Computed values

[r2SCAN meta-GGA] amorphous InGaZnO4, In atom (bonded to 6 O; 3.87 Å from the defect) at interstitial H (charge -1; as a hydroxyl; nearest metals Zn at 2.3 Å, Ga at 2.3 Å, In at 2.6 Å, Ga at 2.7 Å and Ga at 3.2 Å) (remark: not checked against measurements; a learned potential made the glass; it may ionize in a larger cell; metals trap two of the electrons, and in HSE06 such forms are almost never as stable as charge +1; includes a lasting rearrangement of the glass; without the cell's charged background, about 0.2 eV higher per unit of positive charge; with the core hole its sign may differ): initial-state In 1s core-level binding energy shift relative to the In average in the defect-free film = -0.32 eV, initial-state indium 1s core-electron binding energy minus that of the same atom without the defect = -0.01 eV